DFT results

Formula, Symmetry, Case, Theory, Remark, Specific surface energy [J m-2]
tetragonal CuNi₃Pd₂ (103), P4/mmm, -, r2SCAN, -, 1.65
SrBeSi, P63/mmc, (10-12) surface, r2SCAN, -, 0.98
monoclinic B₂C₄Mg (001), C2/c, -, r2SCAN, may be polar, 1.36
orthorhombic LiN₄Ta₃ (001), Pmma, -, r2SCAN, -, 2.39
Ba6Bi2O11, P1, (101) surface, r2SCAN, -, 0.78
monoclinic CN₄Zr₂ (100), P2₁/c, -, r2SCAN, -, 0.96
tetragonal Ag₂N₂SeTeTh₂ (106), P4/nmm, -, r2SCAN, may be polar, 0.85
orthorhombic HfMgN₄Ta₂ (001), Pmma, -, r2SCAN, -, 2.47